Simulation summary

Task: estimate the MACE-MPA-0 (machine-learned potential) result for Y3GaSe4S2 in P1.
Answer: volume 25.4 Å³/atom

Q: What does DFT (PBEsol) give for Ga3Al2InSb3As3 in P1?
A: The volume is 26.6 Å³/atom.

Task: estimate the PET-OMAD-S (machine-learned potential) result for Zr5TiZn4 in P4/mmm (remark: doubtful: it relaxed to a cell whose proportions differ from the given one's by over 8%).
Answer: volume 18.2 Å³/atom

Task: estimate the PET-OMat-S (machine-learned potential) result for SrLa4 in I4/mmm.
Answer: volume 39.9 Å³/atom

Q: What does MACE-MPA-0 (machine-learned potential) give for Co2ZrGe2 in #139?
A: The volume is 14.7 Å³/atom.

Task: estimate the r²SCAN+rVV10 result for La3Pt2AuIn3 in #189.
Answer: volume 24.0 Å³/atom

Task: estimate the DFT (LDA) result for Zr6MnSnPb in #174.
Answer: volume 20.6 Å³/atom

Task: estimate the DFT (r2SCAN) result for Sn5GeSi6C4 in #42.
Answer: volume 18.7 Å³/atom

Q: What does SOGGA give for Ba5SnS6 in C2/m?
A: The volume is 30.1 Å³/atom.

Q: What does HSE03 give for Sr3LiIn2 in #10?
A: The volume is 34.8 Å³/atom.

Q: What does DFT (r2SCAN) give for MoCo2Al in #123?
A: The volume is 11.9 Å³/atom.

Q: What does PET-OMAD-S (machine-learned potential) give for SrCaSnPbTe4 in #10?
A: The volume is 33.4 Å³/atom.

Task: estimate the r²SCAN+rVV10 result for Bi3Se3O in P63/m.
Answer: volume 28.0 Å³/atom

Q: What does DFT (PBEsol) give for PdAuAl2 in #31?
A: The volume is 16.0 Å³/atom.

Task: estimate the PET-MAD-S 1.6 (machine-learned potential) result for Pb4SnSe5 in C2/m.
Answer: volume 29.2 Å³/atom

Q: What does DFT (r2SCAN) give for Cs2BeO2 in C2/m?
A: The volume is 23.1 Å³/atom.